Calculated properties

| Crystal | Symmetry | System | Theory | Result |
|---|---|---|---|---|
| hexagonal V4C2PS | P-6m2, hexagonal | boron replacing carbon, sublattice concentration 1/8 | BEEF-vdW | average DOS within approximately ±0.4 eV of the Fermi level 0.619 states/eV per atom |
| tetragonal KNaSmTaO5 | P4/nmm, tetragonal | (100) facet, film thickness 5.7 Å | DFT (r2SCAN) | IP 4.18 eV |